DFT results

compound; space group; case; measured; functional; specific surface energy [J m-2]
ordered Rb₀.₅K₀.₅Cl; P4/mmm, No. 123; (110) surface plane, 6.3 Å film; -; LDA; 0.17
moganite (silicon dioxide); -; (001) surface plane, 10.3 Å film; SiO2 (amorphous): mean surface energy 0.259 J/m² (296 K, surface enthalpy, dried precipitated silica gel, heat of solution calorimetry); r2SCAN; 2.38